[HSE06] Rb₂PtAs₂ (Cmcm, #63): computed bandgap energy = 1.32 eV
[HSE03] In₃AlSb₄ (P3m1, #156): computed bandgap energy = 0.56 eV
[r²SCAN] (100) CoPtCu surface (I4mm, #107), 4.0 Å film: computed bandgap energy = 0.00 eV
[HSE06] Mg₅SSe₄ (I4̄, #82): computed bandgap energy = 3.78 eV